Calculated properties

According to PBEsol, the band of the torsion of OH bonded to Si (one mode per cell) at the reacting site after the step O-H* + O-Hf(OH)3* → (O)2Hf(OH)2* + H2O (earlier: HfCl4 binds at O-H and loses Cl as HCl, then H2O replaces the grafted group's Cl with OH, releasing HCl (three times)) on amorphous SiO2 with 4.1 OH per nm² (1.5 nm² cell) (remark: such values missed their lab check in r2SCAN+rVV10; one small patch, and a learned potential made the glass; the product may have lower forms) has an ω_harm of 867 cm^-1.
At the r²SCAN+rVV10//rev-vdW-DF2 level, HI adsorbed on Ni/Si-terminated NiSi(111) precovered with 6.0 I per nm² (1.16 nm² cell) (remark: the same calculation in rev-vdW-DF2 missed its lab check on clean surfaces; an adsorbed state may be short-lived) shows a chemisorption or physisorption energy (negative if bound) of -0.31 eV and a ΔE_ads relative to the clean surface (positive = weaker adsorption) of 0.10 eV.